Calculated properties

Crystal  Space group  System  Theory  Remark  Result
Al$_{4}$Sb$_{3}$As  P$\bar{4}$3m  interstitial chlorine, an ordered alloy  r2SCAN+rVV10  -  nearest-neighbour distance d$_{NN}$ of Cl (neighbour: Al), charge +1 2.26 Å
monoclinic hafnia  P2$_{1}$/c  osmium-for-hafnium substitution, charge -1, spin 1/2, about C1 symmetry, nucleus: O with 1 Os at 2.01 Å and 2 Hf at 2.03 to 2.07 Å, 2.01 Å from the atom with the most spin  r2SCAN on HSE06 geometries  in a test radical the isotropic part was over 25% off the all-electron value  ¹⁷O A$_{iso}$ -3.69 MHz; anisotropic ¹⁷O hyperfine coupling constant b (A∥ = a + 2b) -5.22 MHz
amorphous indium gallium zinc oxide with an atomic ratio of In:Ga:Zn = 3:2:1  -  O atom (bonded to 1 In, 1 Ga and 1 Zn; 2.71 Å from the defect) at an O vacancy (charge 0; the missing O was bonded to 1 In, 2 Ga and 1 Zn; nearest metals In at 1.6 Å, Ga at 1.6 Å, Ga at 2.7 Å, Zn at 3.1 Å and Ga at 3.2 Å)  r²SCAN  such values missed their lab check; a learned potential made the glass; the structure isn't a minimum in HSE06  ¹⁷O quadrupolar coupling constant C_Q 5.76 MHz; quadrupolar asymmetry parameter η$_{Q}$ 0.24
amorphous ZnSnO3  -  reaction Zn-O + H2 → Zn-H + H-O of one molecule with one Zn-O bond, at one 2 Å bond picked for a low transition state, with the attacked Zn bonded to 4 O, and the leaving O to 1 Zn and 2 Sn at angles of 102° and 117° to the bond, in the product  r2SCAN+rVV10  a learned potential made the glass; other bonds change too; reducing the cations instead may be far more favourable  distance of the departing oxygen atom from the attacked zinc atom 2.95 Å; Zn–H attack distance (target atom to the attacking atom of the molecule) 1.57 Å; r(attacking H···transferred H) 1.39 Å; distance between the leaving O and the transferred H 1.01 Å
the gas-phase silylation MoH2(EtCp)2 + SiH4 → MoH(EtCp)2(SiH3) + H2  -  -  PW6B95-D3(BJ)//ωB97X-D3(BJ)  not checked against measurements  activation enthalpy ΔH‡ at 298 K for the singlet pathway from isolated reactants 177.6 kJ/mol
the reaction (MeCp)* → cyclo[C(CH2)CHCHCHCH]* + H* on Si-terminated ZrSi2(021) (axes c < a < b)  -  -  rev-vdW-DF2  not checked against measurements  reaction energy with each species adsorbed separately -0.42 eV
amorphous ZrF$_{4}$ model  -  reaction Zr(C2H5)* + F* + C2H6(g) → Zr(C2H5)2* + HF(g) at a top Zr atom (originally bonded to 6 F), 1.39 nm² cell  ωB97M-V//r2SCAN+rVV10  not checked against measurements; one site of one small amorphous model  reaction energy ΔE for taking up the ligand 2.55 eV
GeTe (germanium telluride)  R3m  polar rhombohedral structure, in compression along [0001], other stresses relaxed  r²SCAN  -  transverse strain perpendicular to the loading direction and to [2$\bar{1}$$\bar{1}$0] at 0.8% compressive strain 0.1 %; transverse strain perpendicular to the loading direction and to [2$\bar{1}$$\bar{1}$0] at 2% compressive strain 0.3 %; transverse strain perpendicular to the loading direction and to [2$\bar{1}$$\bar{1}$0] at 4% compressive strain 0.7 %; transverse strain perpendicular to the loading direction and to [2$\bar{1}$$\bar{1}$0] at 6% compressive strain 1.1 %
alpha-cristobalite SiO$_{2}$ (101) surface carrying 4.9 × 10¹⁴ single silanols/cm²  -  band of the twist of CH2 bonded to C and Mo (mixed with the rock of CH3 bonded to C; one mode per cell) at the reacting site after the step O-MoCl4* + AlEt3 → O-MoEtCl3* + AlEt2Cl (earlier: MoCl5 binds at O-H and loses Cl as HCl), 1.6 nm² cell  r2SCAN+rVV10  the product may have lower forms  participation of the named motion in the band 56 %
reaction Hf(cyclo[C(CH2)CHCHCHCH])* → Hf* + cyclo[C(CH2)CHCHCHCH]* on Hf/N-terminated HfN(100)  -  -  harmonic transition-state theory on rev-vdW-DF2  this method missed its lab check on barriers; DFT didn't follow the whole path  lg(k$_{fwd}$/s⁻¹) at 200 °C -5.2; lg(k$_{fwd}$/s⁻¹) at 300 °C -2.0; lg(k$_{fwd}$/s⁻¹) at 400 °C 0.2; log10 of the backward rate constant in site⁻¹ s⁻¹ at 300 °C and unit coverages 7.6
splitting of chemisorbed CH$_{3}$N(CH$_{2}$)CH$_{2}$ into adsorbed CH$_{3}$N(CH)CH$_{2}$ and a hydrogen adatom on Al-terminated NiAl(100)  -  -  harmonic transition-state theory on optB88-vdW//rev-vdW-DF2  the same calculation in rev-vdW-DF2 missed its lab check on barriers  lg(k$_{fwd}$/s⁻¹) at 200 °C 2.5; lg(k$_{fwd}$/s⁻¹) at 300 °C 4.6; lg(k$_{fwd}$/s⁻¹) at 400 °C 6.0; log10 of the backward rate constant in site⁻¹ s⁻¹ at 300 °C and unit coverages 2.5
amorphous-phase Ga$_{2}$O$_{3}$  -  reaction Ga-O + HCl → Ga-Cl + H-O of one molecule with one Ga-O bond, at one 1.84 Å bond picked as typical, with the attacked Ga bonded to 4 O, and the leaving O to 3 Ga at angles of 114° and 114° to the bond, before the molecule comes  r2SCAN+rVV10  a learned potential made the glass  Bader atomic charge Q of the attacked gallium centre 1.93 e; QTAIM charge of the leaving O atom -1.30 e
polar o-Hf$_{0.5}$Zr$_{0.5}$O$_{2}$ with 12.5% of the cations replaced by Y and 3.12% of the O sites left vacant as compensation  -  (111) film at +2% biaxial strain, one quasi-random Hf14Zr14Y4O62 cell, lowest unconstrained path found for polarization reversal in 32 formula units  PBEsol  not checked against measurements; the polar phase is strongly distorted  polarization switching barrier 43.3 meV per formula unit
clean RuO$_{2}$(110)  -  ordered monolayer of the thiol C12H26S (R-SH → RS* + H*, R = dodecyl, H* on a surface anion), 2.55 molecules per nm², 1 per cell  rev-vdW-DF2  this kind of calculation missed its lab check; r2SCAN+rVV10's magnetism here may be an artefact; without spin, though the layer may be magnetic  coating thickness t (highest atom of the surface before coating to highest atom of the monolayer, H ignored) 7.9 Å
4H-silicon carbide  -  interstitial silver, 4H polytype, charge 0, spin 1/2, about Cs symmetry, nucleus: C with 4 Si at 1.88 to 1.90 Å, 2.88 Å from the atom with the most spin, mean of 2 alike  r2SCAN on HSE06 geometries  this charge is never the stable one; in a test radical the isotropic part was over 25% off the all-electron value  isotropic HFCC for ¹³C 20.1 MHz; anisotropic ¹³C HFC A$_{aniso}$ (A∥ = A$_{iso}$ + 2A_aniso) 3.16 MHz
single Si vacancy in the near-interface region of Si$_{2}$N$_{2}$O on (001)-oriented Si  -  5.0 Å into the Si from interface 2, at a site bonded to 4 Si  HISS  one site in one model; a nearby site is lower; a lower state of another sort isn't counted; its rebonding leaves an atom further out short of a bond; not converged with the cell's size; the same calculation in HSE06 missed its lab check  (+2/+1) charge transition level above the Si VBM 0.03 eV; (+1/0) charge transition level above the Si VBM 0.22 eV
β-phase Si$_{3}$N$_{4}$ (0001) surface with areal densities of 6.0 NH$_{2}$/nm² and 6.0 NH/nm²  -  band of the wag of NH2 bonded to Hf and Si (mixed with the Si-N stretch of NH bonded to Hf and Si; the higher in wavenumber of 2 such; 2 modes per cell) at the reacting site after the step N-H* + N-HfCl3* → (N)2HfCl2* + HCl (earlier: HfCl4 binds at N-H and loses Cl as HCl), 1.5 nm² cell  PBEsol  not checked against measurements; another conformer than in r2SCAN+rVV10; the product may have lower forms; rough, from few k-points  per-cell infrared absorption intensity summed over x and y in the surface plane 1000 km/mol
otherwise adsorbate-free GaN(10$\bar{1}$0) surface  -  reaction H2O(g) + H* → OH* + H2(g) (exchange with a surface group; the molecule's H atom bonds to the surface group's H atom, and the rest of the molecule stays on the surface) at a surface Ga atom, 1.32 nm² cell  ωB97M-V//r2SCAN+rVV10  not checked against measurements  energy of reaction between isolated reactants and isolated products -0.50 eV
rutile titanium dioxide  P4$_{2}$/mnm  rhodium-for-titanium substitution, charge +1, spin 1, about Cs symmetry, nucleus: O with 1 Rh at 1.82 Å and 2 Ti at 2.15 to 2.16 Å, 1.82 Å from the atom with the most spin  DD-PBE0 on HSE06 geometries  -  ¹⁷O A$_{iso}$ -10.6 MHz; anisotropic ¹⁷O hyperfine coupling constant b (A∥ = a + 2b) -18.4 MHz; oxygen-17 quadrupole coupling constant (QCC) -3.92 MHz; local spin population from Voronoi analysis 0.399 electrons
initially clean asymmetric-dimer Ge(100)-p(2×2) with O added to a coverage of 3.1 × 10¹⁴ atoms/cm²  -  recoil ejection of O from the surface, kick along the outward normal to the O atom, which has 2 O-Ge bonds to the surface and lies 0.13 Å below the highest atom, 1.28 nm² cell at 0 K  r2SCAN molecular dynamics  not checked against measurements  estimated outward kinetic energy of the ejected O atom after a recoil of 7.963 eV 0.18 eV; estimated outward kinetic energy of the ejected O atom after a recoil of 9.917 eV 2.46 eV
rutile GeO2  P42/mnm  Ga on Ge's site, charge 0, spin 1/2, about Cs symmetry, nucleus: Ge with 6 O at 1.83 to 1.97 Å, 1.97 Å from the atom with the most spin  HSE06  the isotropic part lacks core polarization  smallest-magnitude principal value of the ⁷³Ge hyperfine tensor 6.51 MHz; intermediate-magnitude principal value of the ⁷³Ge hyperfine tensor 6.91 MHz; principal ⁷³Ge HFCC of greatest magnitude 7.48 MHz
amorphous indium gallium zinc oxide with an atomic ratio of In:Ga:Zn = 4:2:3  -  In atom (neighbours O at 2.09, 2.11, 2.13 and 2.14 Å; nearest metal Zn at 3.11 Å; 2.34 Å from the defect) at an O vacancy (charge +2; the missing O was bonded to 1 In, 1 Ga and 1 Zn; nearest metals In at 2.3 Å, Zn at 2.7 Å, Zn at 2.7 Å, Ga at 3.2 Å and Ga at 3.4 Å)  LAK ΔSCF on r2SCAN geometries  not checked against measurements; a learned potential made the glass; includes a lasting rearrangement of the glass; without the cell's charged background, about 0.2 eV higher per unit of positive charge  In 3d binding energy relative to the average for indium in the defect-free film 0.66 eV
the gas-phase silylation CoCl2 + Si2H6 → Co(SiH3)Cl + SiH3Cl  -  -  PW6B95-D3(BJ)//ωB97X-D3(BJ)  not checked against measurements  ΔH‡(298 K) from separated reactants on the quartet surface 63.2 kJ/mol
single Na atom adsorbed on Ir(111)  -  -  r2SCAN+rVV10  this method missed its lab check on barriers  hopping diffusion barrier E$_{hop}$ along the lowest-barrier direction 0.020 eV